DFT results

rhombohedral francium osmium fluoride (FrOsF6) (R-3) by r2SCAN meta-GGA → highest spin moment of any atom 1.675 μB